DFT results

Q: What does r2SCAN+rVV10 give for MoNbS₅Zr (#1)?
A: The formation energy per atom is -1.38 eV atom⁻¹.

Task: estimate the r2SCAN+U result for H₃Mn₄O₈ (#1).
Answer: formation energy per atom -1.69 eV atom⁻¹

Q: What does r2SCAN give for In₂O₅Ru (#15)?
A: The formation energy per atom is -1.49 eV atom⁻¹.

Q: What does r2SCAN+U+rVV10 give for GeMnO₄Zn (#62)?
A: The formation energy per atom is -1.89 eV atom⁻¹.

Q: What does r2SCAN+U+rVV10 give for F₈NbNi (#2)?
A: The formation energy per atom is -2.72 eV atom⁻¹.

Q: What does r2SCAN+rVV10 give for PdSb₃V₃ (#12)?
A: The formation energy per atom is -0.28 eV atom⁻¹.

Task: estimate the r2SCAN result for In₃O₃Sc (#146).
Answer: formation energy per atom -1.99 eV atom⁻¹

Q: What does r2SCAN give for In₂N₄SiZn (#111)?
A: The formation energy per atom is -0.41 eV atom⁻¹.

Q: What does r2SCAN+U give for CoGaNbO₆ (#14)?
A: The formation energy per atom is -2.05 eV atom⁻¹.

Q: What does r2SCAN+rVV10 give for BiInSe₅W (#2)?
A: The formation energy per atom is -0.53 eV atom⁻¹.

Task: estimate the r2SCAN result for ZrCoRhIn (F-43m).
Answer: formation energy per atom -0.58 eV atom⁻¹

Task: estimate the r2SCAN result for C₂Hf₅ (#8).
Answer: formation energy per atom -0.65 eV atom⁻¹